Calculated properties

compound	symmetry	system	functional	remark	result
molybdenum	Im-3m	tin replacing molybdenum at the pure screw (1/2)⟨111⟩ dislocation, b = 1/2⟨111⟩, line direction ⟨111⟩, defect spacing of 8.1 Å along the line	r2SCAN on PBEsol geometries	this method missed its lab check in other metals	segregation energy to the dislocation, sign chosen so that positive means attraction 0.59 eV
silicon carbide	P6_3mc	Ti substituting for Si at the C-core basal-plane 90° Shockley partial, 4H polytype, Burgers vector 1/3⟨1-100⟩, line along ⟨11-20⟩, glide plane (0001), core structure: glide set, with the double-period reconstruction, one defect per 12.3 Å of line	HSE06 on r2SCAN geometries	the same calculation in r2SCAN missed its lab check in Si	dislocation binding energy for a Fermi level 0.49 eV above the valence band maximum, positive if attractive 0.75 eV; dislocation binding energy for a Fermi level 2.91 eV above the valence band maximum, positive if attractive 1.84 eV
gallium arsenide	F-43m	substitutional Bi on the As site at the Ga-core 90° Shockley partial, Burgers vector 1/6⟨112⟩, line along ⟨110⟩, glide plane (111), core structure: glide set, with the double-period reconstruction, one defect per 16.0 Å of line	r2SCAN	this method missed its lab check in Si	binding energy to the dislocation in charge state 0 (positive = attractive) 0.59 eV
silicon	Fd-3m	Zn interstitial at the Lomer dislocation, Burgers vector 1/2⟨110⟩, line along ⟨110⟩, glide plane (001), core structure: 5/7 ring, one defect per 15.4 Å of line	HSE06 on r2SCAN geometries	the same calculation in r2SCAN missed its lab check; the crystal between the cell's cores is strongly sheared	Eb to the dislocation (Eb > 0 attractive), EF at midgap, q_core = 0, q_bulk = +1 1.32 eV; binding energy to the dislocation in charge state 0 (positive = attractive) 1.48 eV
gallium nitride	P6_3mc	hydrogen on the nitrogen sublattice at a threading screw dislocation with b = [0001], Burgers vector b = [0001], ξ ∥ [0001], most stable core structure found, defect spacing of 10.4 Å along the dislocation line	HSE06 on r2SCAN geometries	the same calculation in r2SCAN missed its lab check in Si	Eb to the dislocation (Eb > 0 attractive), EF at midgap, q_core = +1, q_bulk = +2 4.34 eV; binding energy to the dislocation in charge state +2 (positive = attractive) 4.32 eV; binding energy to the dislocation in charge state 0 (positive = attractive) 5.66 eV
tungsten	Im-3m	B interstitial at the 1/2⟨111⟩ screw dislocation, b = 1/2⟨111⟩, line direction ⟨111⟩, defect spacing of 8.2 Å along the line	RPBE on PBEsol geometries	the same calculation in r2SCAN missed its lab check	segregation energy to the dislocation, sign chosen so that positive means attraction 1.99 eV
copper	Fm-3m	B on an interstitial site at the 90° (edge) 1/2⟨110⟩ dislocation, Burgers vector b = 1/2⟨110⟩, ξ = ⟨112⟩, glide on (111), linear defect density of 1 per 8.7 Å	RPBE on PBEsol geometries	the same calculation in r2SCAN missed its lab check	segregation energy to the dislocation, sign chosen so that positive means attraction 0.46 eV